DFT results

| Crystal | Space group | System | Theory | Remark | Result |
|---|---|---|---|---|---|
| indium(III) selenide | Cc | indium antisite on the selenium site, at (0.12, 0.42, 0.35), Wyckoff 4a | HSE06 hybrid DFT | further charges may be stable | ε(3+/2+) − Ev 0.12 eV; Ec − ε(3+/2+) 1.36 eV; ε(2+/+) − Ev 0.19 eV; Ec − ε(2+/+) 1.30 eV |
| rutile tin dioxide | - | oxygen–tin divacancy | PBE0 | the host may rearrange around v_O–v_Sn(+1); v_O–v_Sn can rearrange into a lower defect | ε(+/-) − Ev 2.03 eV |
| Hf3TiO8 | P-1 | - | r2SCAN meta-GGA | - | shortest Ti–O distance 1.87 angstrom; shortest Hf–O distance 2.01 angstrom |
| chalcopyrite InAlAs2 | - | iron-for-indium substitution, Δμ at the growth limit of lowest defect ΔHf | r2SCAN+rVV10 with HSE06 band edges | - | ΔHf (EF = E_VBM + Eg/2) 1.11 eV |